First-principles data

compound, symmetry, case, theory, remark, result, experiment
rhombohedral GaIn₂ScO₆, "R3, #146", "V_In× (site 2 of 2), supercell size: 40 atoms, reference: pure elements", MACE-MPA-0 (machine-learned potential), -, formation energy E_f 6.6 eV, -
CdTiO3, R3c, -, DFT (PBEsol), doubtful, heat of formation -2.3 eV atom⁻¹, "CdTiO3 (phase not stated): formation enthalpy -1231 kJ/mol, or -2.5513 eV/atom (298 K)"
rhombohedral GeBi₂Se₂Te₂, "R3m, #160", "nanosheet, 1-layer-thick film", rev-vdW-DF2, doubtful, CBM depth below vacuum 4.7 eV, -
tetragonal gallium antimonide, "I-4m2, #119", "(100) slab, film 13.6 angstroms in thickness", DFT (PBE), -, theoretical band gap 0.0 eV, "bulk GaSb (sphalerite, F-43m): band gap 0.7 eV"
Bi₃SbS₆, -, "V_Bi× (site 3 of 3) in a sheet, supercell of 30 atoms", DFT (PBE), doubtful, net spin magnetic moment per cell 0.000 μ_B; maximum local spin moment 0.000 μ_B, -
Sb2Se3, Pnma, "neutral Se-on-Sb antisite (5-fold site), 40-atom cell", PBE+D3(BJ), -, mean radial displacement of the defect's first coordination shell (positive outward) 0.062 angstrom; largest displacement of a host atom 0.190 angstrom, -
Cd3ZnTe4, P-43m, "Ga substituting for Zn, 1 in 4", DFT (PBEsol), -, substitutional energy 0.8 eV, -
trigonal Ge₂Sn, "P3m1, #156", "P_Sn (site 2 of 2), 1 in every 8 substituted", AM05, -, density of states within about 0.4 eV of the Fermi energy 0.133 states/eV per atom, -
Al2AsBi, P3m1, -, AM05, doubtful: it includes the strain energy of another functional's geometry, heat of formation -0.1 eV atom⁻¹, -
ζ′-SnAu₅, -, "Sn_Au× (next to 9 Au and 3 Sn), 24-atom supercell, Au-rich conditions", SCAN, doubtful: it includes the strain energy of another functional's geometry, formation energy E_f 0.5 eV, -
CoNi2Cu2, I4/mmm, "(110) surface, 3.5 Å film", DFT (PBEsol), -, total magnetic moment per atom 0.6 μ_B/atom, -
trigonal ZnCd₂Te₃, "P3m1, #156", "(11-20) slab, film 6.9 angstroms in thickness", SevenNet-l3i5+D3(BJ) (machine-learned potential), -, surface energy σ 0.4 J m⁻², -